[PBEsol] monoclinic Ag1 Pt2 Si1 (space group C2/m): density = 14.40 g/cm3, average nearest-neighbour interatomic distance = 2.430 Å, unit-cell edge length a = 7.814 Å, lattice parameter b = 7.742 Å, cell length c = 5.450 Å, conventional unit cell angle β = 132.6 °
[r2SCAN+SOC] CaHfNb2B8 (space group Immm): electronic DOS in a window of about ±0.4 eV centered on the Fermi energy = 0.151 states/eV per atom
[PBEsol] orthorhombic Al1 In2 N4 Sc1 (space group Cmmm): E_f = -0.7 eV per atom
[mBEEF] tetragonal C1 Ge2 Pt3 Zr3 (space group I-4m2): calculated band gap = 0.5 eV
[PBEsol] orthorhombic Mo1 Rh2 W3 (space group Fmm2) (remark: without LO-TO splitting): highest optical phonon frequency at Γ = 343 cm⁻¹
[LDA] monoclinic Br2 Cs2 I4 Na1 Rh1 (space group C2/m): E_f = -1.4 eV per atom
[r2SCAN] rhombohedral BaTiO3 (space group R3m), +1% uniaxial strain along [11-20]: E(ε) − E(0) = 0.449 meV atom⁻¹, uniaxial tensile stress (negative in compression) = 1.279 GPa
[r2SCAN] rhombohedral Cu1 Mg1 Sr1 Zn1 (space group R3m): electron-phonon resistivity at 300 K = 14 micro-ohm cm
[LDA] orthorhombic Ag3 Al1 In2 Pd3 Pt3 (space group Cmm2) (remark: doubtful: it includes the strain energy of another functional's geometry): E_f = -0.4 eV per atom
[PBEsol] trigonal Al1 As1 P2 Sb2 (space group P-3m1): arithmetic mean of the Voigt and Reuss shear moduli = 40.86 GPa, Hill-averaged Young's modulus = 106.0 GPa, elastic tensor component C11 = 135.2 GPa, elastic tensor component C12 = 54.40 GPa, elastic tensor component C13 = 68.82 GPa, elastic tensor component C33 = 129.3 GPa
[HSE06] orthorhombic Nb5 Pt1 (space group Cmmm): lowest optical-branch frequency at the BZ center (negative for an imaginary mode) = 88.48 cm⁻¹
[PBEsol] rhombohedral Al1 N4 Sc1 Y2 (space group R3m): E_f = -1.7 eV per atom
[HSE06] orthorhombic Mo3 Ta1 (space group Immm) (remark: without LO-TO splitting): highest optical phonon frequency at Γ = 267 cm⁻¹
[SevenNet-0 (machine-learned potential)] cubic Co2 Mn1 (space group Fd-3m): E_f = 0.1 eV per atom
[vdW-DF-cx] rhombohedral F (space group R-3m): lowest optical-branch frequency at the BZ center (negative for an imaginary mode) = 39.70 cm⁻¹
[vdW-DF3-opt1] tetragonal H1 I2 K1 (space group I4/mcm), -1.5% biaxial strain in the (001) plane (remark: without LO-TO splitting): highest optical phonon frequency at Γ = 866 cm⁻¹